1. MgZnSi₂O₆ in R3: MACE-MPA-0+D3(BJ) (machine-learned potential) bulk modulus 197 GPa